Crystal; Case; Method; Remark; Result
AlCl3* on Al/Sc-terminated Al3Sc(111) precovered with 4.3 N(CH3)2/nm²; cell cross-section 1.16 nm^2; rev-vdW-DF2; "this method missed its lab check on clean surfaces; the layer rearranges into a higher form than its reference, and a lower one may exist"; adsorption energy (negative if bound) -1.28 eV
SiH3(NiPr2) adsorbed on chlorinated monoclinic HfO2(-111), with 2.3 terminal Cl and 6.9 bridging Cl per nm²; coverage 0.76 per nm², intact; HSE06-D3//r²SCAN+rVV10; not checked against measurements; adsorption energy (negative if bound) -0.63 eV
CHF3 on the unhydroxylated clean wz-ZnO(10-10) surface; adsorbed as the whole molecule, 0.75 per square nanometre; rev-vdW-DF2//r²SCAN+rVV10; not checked against measurements; adsorption energy (negative if bound) -0.42 eV
RuO4 on the Si0.5Ge0.5(100) surface bearing OH on Si and H on Ge of every dimer in the alternate-side configuration; adsorbed as the whole molecule, 0.82 per square nanometre; rev-vdW-DF2//r²SCAN+rVV10; "not checked against measurements; one random arrangement of the alloy; at best metastable, as a reacted form is lower in r2SCAN+rVV10; a bond of the surface opens"; adsorption energy (negative if bound) -2.13 eV
CoCp(CO)2 adsorbed on bare GaAs(110); adsorbed as the whole molecule, 0.74 per square nanometre; ωB97M-V//r²SCAN+rVV10; the same calculation in r2SCAN+rVV10 missed its lab check; adsorption energy (negative if bound) -0.79 eV
H2 adsorbed on (112)-oriented, Si-terminated tetragonal WSi2 after predeposition of 14.5 Si atoms per nm²; cell cross-section 1.24 nm^2; optB88-vdW//rev-vdW-DF2; "the same calculation in rev-vdW-DF2 missed its lab check on clean surfaces; the surface itself rearranges; the layer rearranges into a lower form than its reference; an adsorbed state may be short-lived; the search may have missed a lower arrangement of the layer"; "adsorption energy (negative if bound) -0.27 eV; change in adsorption energy from the clean surface (positive if weaker) -0.19 eV"
C2H2 adsorbed on the Al/Ir-terminated (110) surface of IrAl precovered with Al at 15.6 nm⁻²; cell cross-section 1.02 nm^2; RPBE//rev-vdW-DF2; the same calculation in rev-vdW-DF2 missed its lab check on clean surfaces; "adsorption energy (negative if bound) -1.40 eV; change in adsorption energy from the clean surface (positive if weaker) 0.68 eV"
H2O on Mo(110) with 12.5 preadsorbed CO per nm²; cell cross-section 1.12 nm^2; RPBE//rev-vdW-DF2; the same calculation in rev-vdW-DF2 missed its lab check on clean surfaces; "adsorption energy (negative if bound) 0.77 eV; change in adsorption energy from the clean surface (positive if weaker) 1.06 eV"
Hf(NEtMe)4 adsorbed on GaN(0001), with OH on three in four of the top Ga atoms and H2O on the rest; adsorbed as the whole molecule, 0.95 per square nanometre; rev-vdW-DF2//r²SCAN+rVV10; "not checked against measurements; the slab has an unscreened polarization field; the surface is metastable, as it has a lower form"; adsorption energy (negative if bound) -0.62 eV
SiCl4 adsorbed on the Ni/Si-terminated (111) surface of NiSi precovered with 0.6 iPr-dad per nm²; 1.54 nm² cell, iPr-dad: 1,4-diisopropyl-1,4-diazabutadiene; rev-vdW-DF2; this method missed its lab check on clean surfaces; adsorption energy (negative if bound) -0.50 eV
CH3NCH2 on Si-precovered (17.7 nm⁻²), Si-terminated Mo3Si(110); cell cross-section 1.35 nm^2; RPBE//rev-vdW-DF2; "the same calculation in rev-vdW-DF2 missed its lab check on clean surfaces; the search may have missed a lower arrangement of the layer"; "adsorption energy (negative if bound) -1.27 eV; change in adsorption energy from the clean surface (positive if weaker) -0.58 eV"
CH2CHCCH adsorbed on the Rh(100) surface; -; rev-vdW-DF2; this method missed its lab check; "adsorption energy (negative if bound) -4.14 eV; formation energy (against CH4(g) and H2(g)) 2.76 eV"
Ru(CO)4 adsorbed on Ru(0001) already carrying 5.9 O adatoms per square nanometre; cell cross-section 1.02 nm^2; optB88-vdW//rev-vdW-DF2; the same calculation in rev-vdW-DF2 missed its lab check on clean surfaces; adsorption energy (negative if bound) -2.95 eV
Al(N(CH3)2)3 adsorbed on Al/Ni-terminated NiAl(110) precovered with 6.1 Cl per nm²; cell cross-section 1.64 nm^2; r²SCAN+rVV10//rev-vdW-DF2; "the same calculation in rev-vdW-DF2 missed its lab check on clean surfaces; the search may have missed a lower arrangement of the layer"; "adsorption energy (negative if bound) -2.57 eV; change in adsorption energy from the clean surface (positive if weaker) 0.19 eV"
CH3* on N(CH3)2-precovered Si-terminated t-MoSi2(112) (4.0 N(CH3)2 per nm²); cell cross-section 1.24 nm^2; rev-vdW-DF2; this method missed its lab check on clean surfaces; "adsorption energy (negative if bound) -2.40 eV; change in adsorption energy from the clean surface (positive if weaker) 0.44 eV"
WF6 on hydroxyl-covered α-Al2O3 (0001) with μ1-OH and bridging OH densities of 5.1 and 5.1 nm⁻², respectively; adsorbed as the whole molecule, 0.73 per square nanometre; ωB97M-V//r²SCAN+rVV10; "not checked against measurements; at best metastable, as a reacted form is lower in r2SCAN+rVV10"; adsorption energy (negative if bound) -1.07 eV
N2H4 on the fluorinated anatase TiO2(101) surface, terminal F 5.2 nm⁻², bridging F 5.2 nm⁻²; adsorbed as the whole molecule, 0.86 per square nanometre; r²SCAN+rVV10; not checked against measurements; adsorption energy (negative if bound) -1.03 eV
IrCp(CO)2 adsorbed on Ir(111) precovered with 1.9 (Cp) per nm²; cell cross-section 1.61 nm^2; RPBE//rev-vdW-DF2; "the same calculation in rev-vdW-DF2 missed its lab check on clean surfaces; an adsorbate's ring lies on the surface, and has nearly left its metal; the layer has a lower arrangement that the search missed"; "adsorption energy (negative if bound) -0.25 eV; change in adsorption energy from the clean surface (positive if weaker) 1.12 eV"
atomic F adsorbed on Al/Rh-terminated RhAl(110) precovered with 3.0 Cl per nm²; 1.01 nm² cell; r²SCAN+rVV10//rev-vdW-DF2; the same calculation in rev-vdW-DF2 missed its lab check on clean surfaces; "adsorption energy (negative if bound) -4.82 eV; change in adsorption energy from the clean surface (positive if weaker) -0.26 eV"
CoH(PF3)4 on Si-terminated CoSi2(111) with 5.4 Cl atoms per nm² preadsorbed; cell cross-section 1.49 nm^2; rev-vdW-DF2; this method missed its lab check on clean surfaces; "adsorption energy (negative if bound) -0.75 eV; change in adsorption energy from the clean surface (positive if weaker) -0.20 eV"
H2 on Al-terminated Al3Ti(110) with 6.4 I atoms per nm² preadsorbed; cell cross-section 1.4 nm^2; rev-vdW-DF2; "this method missed its lab check on clean surfaces; the layer has a lower arrangement that the search missed"; "adsorption energy (negative if bound) -0.06 eV; change in adsorption energy from the clean surface (positive if weaker) 0.00 eV"
HCOOH adsorbed on hydroxylated rutile SnO2(110), with 4.7 terminal OH and 4.7 bridging OH per nm²; coverage 0.78 per nm², intact; r²SCAN+rVV10; "not checked against measurements; depends on the slab's thickness"; adsorption energy (negative if bound) -0.77 eV
Al(N(CH3)2)Cl2 adsorbate on Ni2Al3(10-11) with Al termination; -; r²SCAN+rVV10//rev-vdW-DF2; the same calculation in rev-vdW-DF2 missed its lab check; "adsorption energy (negative if bound) -3.03 eV; formation energy (against Al(s), CH4(g), NH3(g), HCl(g) and H2(g)) -3.41 eV"
SiF4 adsorbed on Si-terminated HfSi(210) (axes b < c < a); -; RPBE//rev-vdW-DF2; the same calculation in rev-vdW-DF2 missed its lab check; "adsorption energy (negative if bound) 0.08 eV; formation energy (against HF(g), SiH4(g) and H2(g)) -4.55 eV"